Computed values

r2SCAN+rVV10 gives cubic Tl2ReBr6 (Fm-3m) an E_form of -0.72 eV/atom.
r2SCAN meta-GGA gives tetragonal AuInSn (P42/mmc) an ε2 at 0.5 eV excluding the intraband (Drude) term of 63, an ε2 at 0.75 eV excluding the intraband (Drude) term of 44, an ε2 at 1 eV excluding the intraband (Drude) term of 40, an ε2 at 1.25 eV excluding the intraband (Drude) term of 47, an ε2 at 1.5 eV excluding the intraband (Drude) term of 38 and an ε2 at 2 eV excluding the intraband (Drude) term of 26.
HSE06 hybrid DFT gives monoclinic Ba4As2O (P21/m) a computed lowest direct bandgap of 1.25 eV and a computed energy gap including spin-orbit interaction of 1.17 eV.
r2SCAN meta-GGA predicts that Sm2Ru2O7 (Fd-3m) has a ⟨V_Bader⟩(Sm) of 14.6 Å^3, a ⟨V_Bader⟩(Ru) of 11.2 Å^3 and a ⟨V_Bader⟩(O) of 12.1 Å^3.
r2SCAN meta-GGA predicts that orthorhombic Y2NiPt (Pmn21) has a real part of the dielectric constant at a wavelength of 633 nm of -2.0 and an imaginary dielectric function ε2(633 nm) of 20.
r2SCAN+rVV10 predicts that C9H13Cl3N2O (P-1) has an oxygen electric field gradient (Vzz) of 11.6 ×10²¹ V/m², a η of the EFG at O of 0.83, an O NQCC (absolute value) of 7.19 MHz and an O NQR frequency ν_NQR (highest line) of 1.96 MHz.
r2SCAN+U predicts that rhombohedral MnNpBr6 (R-3) has a V/N of 31.6 Å^3/atom.
r2SCAN meta-GGA gives LaPdAuGe2 (P4/nmm) a number of electrons in occupied 5d states per La atom of 2.1, a DOS-weighted average of E − EF over occupied La 5d states of -2.58 eV, a number of electrons in occupied 4f states per La atom of 0.2, a DOS-weighted average of E − EF over occupied La 4f states of -1.86 eV, a number of electrons in occupied 4d states per Pd atom of 9.2 and a DOS-weighted average of E − EF over occupied Pd 4d states of -3.89 eV.
r2SCAN meta-GGA gives orthorhombic Ca8AgAl2 (Immm) a Ca–Ca nearest-neighbor distance of 3.16 Å, a dNN(Ca–Ag) of 3.27 Å and a dNN(Ca–Al) of 3.31 Å.
r2SCAN meta-GGA predicts that rhombohedral BaLa2Ir (R-3m) has an intraband plasma frequency of 2.22 eV, a √⟨v_F²⟩ of 3.46 ×10⁵ m/s, a ρ0λ product of 36.6 ×10⁻¹⁶ Ω m², a minimum unscreened plasma frequency of 1.82 eV, a ħω_p (max) of 2.39 eV and a resistivity scaling figure of merit ρλ for the best axis of 32.5 ×10⁻¹⁶ Ω m².
r2SCAN meta-GGA gives C14 MgCo2 (P63/mmc) a magnesium electric field gradient (Vzz) of -0.18 ×10²¹ V/m², a η of the EFG at Mg of 0.00, a Mg NQCC (absolute value) of 0.871 MHz and a Mg NQR frequency ν_NQR (highest line) of 0.261 MHz.
r2SCAN meta-GGA predicts that Na2PaUS6 (P21/c) has a net magnetization of 0.00 μ_B/atom.
r2SCAN meta-GGA gives orthorhombic Zr4AgAuN2 (Amm2) an elastic stiffness constant C44 of 38.0 GPa, an elastic stiffness constant C55 of 93.3 GPa and an elastic stiffness constant C66 of 90.9 GPa.
r2SCAN meta-GGA predicts that monoclinic MgSc5N6 (C2/m) has an E_form of -1.86 eV/atom.
r2SCAN+U gives CdNpMoO6 (P42nm) an average QTAIM charge of Cd of 1.40 e, an average QTAIM charge of Np of 2.83 e, an average QTAIM charge of Mo of 2.45 e and an average QTAIM charge of O of -1.11 e.
r2SCAN meta-GGA gives tetragonal La2Pd3ZnP4 (P-4m2) a lanthanum electric field gradient (Vzz) of 1.92 ×10²¹ V/m², a η of the EFG at La of 0.47, a La NQCC (absolute value) of 9.59 MHz, a La NQR frequency ν_NQR (highest line) of 2.01 MHz, a zinc electric field gradient (Vzz) of -0.67 ×10²¹ V/m² and a η of the EFG at Zn of 0.00.
r2SCAN+rVV10 gives Ba4SbAsO (Cmcm) a V/N of 34.3 Å^3/atom.
HSE06 hybrid DFT gives monoclinic KIrV2O8 (C2/m) a computed energy gap for one spin direction of 3.28 eV.
r2SCAN meta-GGA gives ScRh3Ga2 (P-3m1) a dNN(Rh–Ga) of 2.60 Å and a dNN(Sc–Rh) of 2.64 Å.
r2SCAN meta-GGA predicts that hexagonal Sc6GaSb2 (P-62m) has a compression modulus of 76 GPa.
r2SCAN+rVV10 gives tetragonal La4ZnSe3 (I4/mmm) an unscreened intraband plasma energy of 2.22 eV, a minimum unscreened plasma energy over polarizations of 2.07 eV, a lowest plasmon energy ħω_pl of 11.52 eV, a −ε1/ε2 at 633 nm of 0.27, a solar-weighted absorptance of an optically thick sample of 54 % and a luminous transmittance T_lum for a 10 nm thin film of 56 %.
r2SCAN meta-GGA gives CsMgPdF6 (Imma) an average QTAIM charge of Cs of 0.95 e, an average QTAIM charge of Mg of 1.80 e, an average QTAIM charge of Pd of 1.63 e and an average QTAIM charge of F of -0.73 e.
r2SCAN meta-GGA gives orthorhombic Au3Zn5 (Cmmm) a dNN(Au–Zn) of 2.67 Å and a Zn–Zn nearest-neighbor distance of 2.75 Å.
r2SCAN meta-GGA gives tetragonal ordered La2Mg0.5Zn0.5 (P4/mmm) a μ_0M_s of 0.10 T and a spin polarisation at the Fermi level of 18 %.